According to LAK, RbK₂P (space group Fm3̄m) has a density of 2.60 g/cm³ and an energy above competing phases of 18 meV/atom.
At the r2SCAN level, SrZr₃CS₅ (space group P1̄) shows a density of 4.03 g/cm³, an energy above competing phases of 102 meV/atom, a cohesive energy of 5.85 eV/atom and a states at Fermi level of 0.32 per eV per atom.
According to r2SCAN+rVV10, AuSnBO₄ (space group P1) has a density of 7.77 g/cm³, an energy above competing phases of 99 meV/atom, a cohesive energy of 5.25 eV/atom and a states at Fermi level of 0.08 per eV per atom.
According to r2SCAN+rVV10, wurtzite ZnO (space group P63mc) (no spin) has a density of 5.77 g/cm³ and a cohesive energy of 3.93 eV/atom. In experiments on ZnO (P63mc), the cohesive energy is 173.8 kcal/mol. In experiments on ZnO (wurtzite, P63mc), the density is 5.7 g/cm³ (300 K).
According to r2SCAN, MnFe₅B₃ (space group Cmcm) has a density of 7.19 g/cm³, an energy above competing phases of 36 meV/atom, a cohesive energy of 5.24 eV/atom and a states at Fermi level of 0.35 per eV per atom.
According to r2SCAN, Co₄Ni₄Pd (space group I4/mmm) has a density of 9.56 g/cm³, an energy above competing phases of 40 meV/atom, a cohesive energy of 4.61 eV/atom and a states at Fermi level of 0.79 per eV per atom.
At the r2SCAN level, half-Heusler MnPtSb shows a density of 10.30 g/cm³, an energy above competing phases of -40 meV/atom, a cohesive energy of 4.43 eV/atom and a states at Fermi level of 0.30 per eV per atom. Measurements on MnPtSb (F-43m) find a density of 10.38 g/cm³ (C1b, slowly cooled from 850 C, ordered).
According to r2SCAN+rVV10, Ge₃MoSe₆ (space group P1̄) has a density of 5.11 g/cm³, an energy above competing phases of 24 meV/atom and a cohesive energy of 3.83 eV/atom.
According to r2SCAN+rVV10, ScNiAg3Bi3 (space group Pmm2) has a density of 9.73 g/cm³, an energy above competing phases of 43 meV/atom, a cohesive energy of 3.51 eV/atom and a states at Fermi level of 0.20 per eV per atom.
At the r2SCAN level, Ti₃B₅C (space group P6̄2m) shows a density of 4.65 g/cm³, an energy above competing phases of 105 meV/atom, a cohesive energy of 6.78 eV/atom and a states at Fermi level of 0.25 per eV per atom.
At the r2SCAN+U level, Cs3NiF7 (space group P4/mbm) shows a density of 4.62 g/cm³ and an energy above competing phases of -2 meV/atom.
At the r2SCAN+rVV10 level, CuAu₂TiSe₄ (space group R3̄m) shows a density of 8.35 g/cm³, an energy above competing phases of 224 meV/atom, a cohesive energy of 3.77 eV/atom and a states at Fermi level of 0.59 per eV per atom.
According to r2SCAN, strontium zirconate (space group P6₃/mmc) has a density of 4.81 g/cm³. In experiments on SrZrO3 (Pnma), the density is 5.48 g/cm³.
At the r2SCAN level, Cr₂AsP (space group Pmmn) shows a density of 5.58 g/cm³, an energy above competing phases of -4 meV/atom and a states at Fermi level of 0.36 per eV per atom.
At the r2SCAN level, BiGeS₄ (space group P1̄) shows a density of 3.80 g/cm³, an energy above competing phases of 55 meV/atom and a cohesive energy of 3.32 eV/atom.
At the r2SCAN level, TaRhZn (space group P4/nmm) shows a density of 12.79 g/cm³, an energy above competing phases of 138 meV/atom, a cohesive energy of 5.30 eV/atom and a states at Fermi level of 0.61 per eV per atom.